Simulation summary

| formula | case | functional | remark | isotropic ²⁷Al hyperfine coupling a [MHz] | axial ²⁷Al hyperfine coupling b (A∥ = a + 2b) [MHz] |
|---|---|---|---|---|---|
| corundum (aluminum(III) oxide) | vacancy-yttrium pair (V_Al–Y_Al), charge 0, spin 1/2, about C1 symmetry, nucleus: Al with 6 O at 1.82 to 2.00 Å, 1.87 Å from the atom with the most spin | r2SCAN on HSE06 geometries | a lower, rearranged state exists; the isotropic part lacks core polarization | -22.5 | 1.01 |